Cr/Cu(100) (single adatom) by r²SCAN+rVV10 -> shortest distance to an Cu atom at the transition state of the lowest-barrier hop 2.45 Å, adatom z coordinate at the saddle point of the easiest hop, with the clean surface's topmost atom at z = 0 2.00 Å, q_Bader at the saddle point of the easiest hop 0.46 e, adatom local spin magnetic moment, magnitude, by Hirshfeld analysis at the saddle of the minimum-barrier hop 4.72 μB